First-principles data

Na3MgIn4 (No. 123) by DFT (r2SCAN) => V/N 25 Å^3/atom
InTeCl (No. 59) by optB86b-vdW => calculated VBM–CBM gap 0.0 eV